Calculated properties

Task: estimate the DFT-HSE06 result for hexagonal Sn2Cu2Pt (No. 187) (remark: doubtful: it includes the strain energy of another functional's geometry).
Answer: energy of formation -0.21 eV/atom

Q: What does DFT-PBEsol give for triclinic PbSnC2Si8 (No. 1)?
A: The energy of formation is 0.31 eV/atom.

Task: estimate the DFT-PBEsol result for TaV2N3 (P4/mmm).
Answer: energy of formation -0.68 eV/atom

Q: What does DFT-r2SCAN give for Pb2GeSeTe2 (Imm2)?
A: The energy of formation is -0.36 eV/atom.

Q: What does DFT-PBEsol give for Y2W2S9 (P-1)?
A: The energy of formation is -0.97 eV/atom.

Q: What does r2SCAN+D3(BJ) give for trigonal Ga6Se5S (No. 156)?
A: The energy of formation is -0.70 eV/atom.

Task: estimate the WC result for hexagonal scandium monotelluride (No. 187) (remark: doubtful: it includes the strain energy of another functional's geometry).
Answer: energy of formation -1.16 eV/atom

Task: estimate the SevenNet-0 (machine-learned potential) result for orthorhombic SnNb2Ti (No. 40).
Answer: energy of formation -0.26 eV/atom

Task: estimate the r2SCAN+D3(BJ) result for monoclinic Sn2ZrS6 (No. 12).
Answer: energy of formation -0.98 eV/atom

Task: estimate the r2SCAN+rVV10 result for trigonal Mo3S3Se2Te (No. 156).
Answer: energy of formation -0.56 eV/atom

Task: estimate the DFT-HSE06 result for tetragonal ordered LiIn0.5Ga0.5Te2 (No. 82).
Answer: energy of formation -0.76 eV/atom

Task: estimate the DFT-PBEsol result for cubic AgLi (No. 227).
Answer: energy of formation -0.14 eV/atom

Task: estimate the r2SCAN+D3(BJ) result for rhombohedral SrNa2GeI6 (No. 146) (remark: doubtful: it includes the strain energy of another functional's geometry).
Answer: energy of formation -1.47 eV/atom

Q: What does DFT-r2SCAN give for tetragonal InMg5Si (No. 123)?
A: The energy of formation is -0.06 eV/atom.

Q: What does DFT-HSE06 give for Zn2InSb2 (P-3m1)?
A: The energy of formation is -0.06 eV/atom.

Task: estimate the r2SCAN+rVV10 result for tetragonal GaCuLa2Sb (No. 123).
Answer: energy of formation -0.57 eV/atom

Q: What does DFT-HSE06 give for As4O7 (P-1)?
A: The energy of formation is -1.09 eV/atom.

Q: What does N12 give for tetragonal ordered AlP0.75Sb0.25 (No. 121)?
A: The energy of formation is -0.34 eV/atom.

Q: What does GAM give for tetragonal Al2ZnCuAu2Ti2 (No. 115)?
A: The energy of formation is -0.14 eV/atom.

Task: estimate the PET-OMAD-S (machine-learned potential) result for tetragonal GaCa2Sr (No. 99).
Answer: energy of formation -0.21 eV/atom

Task: estimate the DFT-r2SCAN result for orthorhombic ordered Hg0.25Cd0.75O (No. 47).
Answer: energy of formation -0.99 eV/atom

Q: What does DFT-HSE06 give for Ge7Sn (Cm)?
A: The energy of formation is 0.03 eV/atom.

Task: estimate the DFT-HSE06 result for cubic CuCo2Nb (No. 225) (remark: doubtful: a missing or small moment may come from starting with too little spin, or none).
Answer: energy of formation 0.25 eV/atom

Task: estimate the rev-vdW-DF2 result for monoclinic Hg3Cd3Se2Te4 (No. 8) (remark: doubtful: it includes the strain energy of another functional's geometry).
Answer: energy of formation -0.26 eV/atom

Q: What does DFT-r2SCAN give for hexagonal Ni2SrGe (No. 194)?
A: The energy of formation is -0.41 eV/atom.

Q: What does r2SCAN+rVV10 give for In4SnO8 (C2/m)?
A: The energy of formation is -1.81 eV/atom.

Q: What does PET-OMat-S (machine-learned potential) give for triclinic MgCa3As2N6 (No. 1)?
A: The energy of formation is -0.61 eV/atom.

Q: What does LAK give for rhombohedral CuAuCl6 (No. 148) (remark: doubtful: it includes the strain energy of another functional's geometry)?
A: The energy of formation is -0.44 eV/atom.

Q: What does DFT-PBEsol give for orthorhombic Zn3CuIr2 (No. 65)?
A: The energy of formation is -0.16 eV/atom.

Task: estimate the WC result for Ta2NbC2Si (I4mm) (remark: doubtful: it includes the strain energy of another functional's geometry).
Answer: energy of formation -0.36 eV/atom

Q: What does DFT-r2SCAN give for Ca2Pt3Si (R-3m)?
A: The energy of formation is -1.07 eV/atom.

Q: What does DFT-r2SCAN give for trigonal Nb3Hf2N4 (No. 164)?
A: The energy of formation is -1.40 eV/atom.